Simulation summary

Ti4InSnC2 in P-6m2, hexagonal, Al_{In}, 1 in 4 / PET-OMAD-S (machine-learned potential) / ΔE_sub 0.10 eV
ordered PbS0.25Se0.5Te0.25 in P2/m, monoclinic, I_{Te}, 1 in 4 / DFT-r2SCAN / ΔE_sub 0.32 eV
Au2Ag7Sn3 in Amm2, Al substituting for Sn (next to 6 Ag and 6 Sn), 1 in 9 / DFT-r2SCAN / ΔE_sub -0.37 eV
ZrNi5As in P4/mmm, tetragonal, Ga_{As}, 1 in 4 / MACE-MPA-0 (machine-learned potential) / ΔE_sub 0.46 eV